Calculations on Hf2CSb in P63/mmc with HSE yield a near-Fermi-level density of states (DOS, window half-width ≈ 0.2 eV) of 0.377 states/eV per atom.